Calculated properties

Task: estimate the r²SCAN on r²SCAN+rVV10 geometries result for one N2 molecule in vitreous GeSe (remark: not checked against measurements; a learned potential made the glass; in some cells a lower path may be missing, or the top is approximate, as no saddle converged, or the barrier is only a lower bound for its path).
Answer: overall permeation barrier along the optimal minimum-energy path (MEP) through the glass, referenced to the isolated gas species (5-cell median) 1.73 eV and diffusion energy barrier ΔE_diff (top of the easiest pathway through the glass, with the lowest-energy site as zero), median value for 5 cells 1.44 eV

Q: What does DFT (r2SCAN) give for polar Pca2₁ HfO2 with cation-site fractions of 6.25% La and 6.25% Nb ((001) film at -2% biaxial strain, one quasi-random Hf28La2Nb2O64 cell, uniform polarization reversal through the tetragonal structure) (remark: not checked against measurements)?
A: The energy barrier for polarization reversal is 56.3 meV per formula unit, the relative energy of the reversed state (initial state = 0, dopants not redistributed) is -6.7 meV per formula unit and the half of the polarisation reversal 2P_s along the c-axis is 56.2 μC cm⁻².

Q: What does HSE06 on r²SCAN geometries give for an O atom (neighbours Ga at 1.87 Å (which has 4 O), Ga at 1.87 Å (4 O), Ga at 1.88 Å (5 O); 3.82 Å from the defect) at an O vacancy holding one H (charge +1; as H on metal; the missing O was bonded to 1 In and 2 Ga; nearest metals Ga at 2.0 Å, In at 2.1 Å, Ga at 2.2 Å, Ga at 3.1 Å and In at 3.6 Å) in amorphous In-Ga-Zn-O (In:Ga:Zn = 1:4:1) (remark: such values missed their lab check; a learned potential made the glass)?
A: The oxygen-17 quadrupolar coupling C_Q is 6.33 MHz and the η_Q is 0.22.

Task: estimate the PBEsol on HSE06 geometries result for C on N's site next to C on N's site in Si2N2O in Cmc21 (charge -1, spin 1/2, about C1 symmetry, nucleus: C with 3 Si at 1.75 to 1.76 Å, part of the defect, 2.82 Å from the atom with the most spin).
Answer: carbon-13 contact hyperfine coupling 50.7 MHz, dipolar ¹³C hyperfine coupling constant T (A∥ = a_iso + 2T) 21.7 MHz and spin density integrated over the atom's Voronoi cell 0.253 electrons

Q: What does PBEsol on HSE06 geometries give for substitutional lanthanum on the zirconium site (La_Zr) in zircon-type ZrSiO4 (charge +1, spin 1, about C1 symmetry, nucleus: Si with 4 O at 1.60 to 1.65 Å, 1.65 Å from the atom with the most spin) (remark: the defect's images may have set the spin's place)?
A: The spin density integrated over the atom's Voronoi cell is -0.005 electrons.

Q: What does HSE06 ΔSCF on r²SCAN+rVV10 geometries give for a surface O atom (bonded to H and Zr, and to P of the adsorbate; 0.5 Å above the adsorbate-free surface's top heavy atom) beside reacted PCl3 (split into ClP (on O) and 2 × Cl (on Zr)) on hydroxylated monoclinic ZrO2(-111), with 4.5 bridging OH per nm² (coverage 0.75 per nm²) (remark: its lab check passed, but had no case like this; other products may be lower)?
A: The O 1s core ionization energy (relative to the vacuum level of the surface with no adsorbate, calibrated using one experimental peak) is 537.79 eV and the binding energy offset of the oxygen 1s photoemission peak from the substrate's own peak is 3.15 eV.

Task: estimate the hybrid DFT (HSE06) result for the lanthanum-zirconium pair (La_Hf–Zr_Hf) in monoclinic hafnium oxide (charge +2, spin 3/2, about C1 symmetry, nucleus: O with 2 Hf at 2.05 to 2.11 Å, 1 O at 2.10 Å and 1 La at 2.34 Å, 6.03 Å from the atom with the most spin).
Answer: ¹⁷O HFC principal value A_ii (lowest in magnitude) 7.45 MHz, ¹⁷O A-tensor eigenvalue of intermediate magnitude 7.94 MHz, ¹⁷O A-tensor eigenvalue of largest magnitude -73.1 MHz and core spin-polarisation contribution to A_iso(¹⁷O) 23.1 MHz

Q: What does r²SCAN on HSE06 geometries give for the nitrogen-nitrogen pair (N_O–N_O) in quartz-type germanium dioxide (charge -1, spin 1/2, about C1 symmetry, nucleus: O with 2 Ge at 1.72 to 1.79 Å, 5.78 Å from the atom with the most spin) (remark: this charge is never the stable one)?
A: The oxygen-17 quadrupole coupling constant (QCC) is -7.79 MHz and the spin density integrated over the atom's Voronoi cell is 0.007 electrons.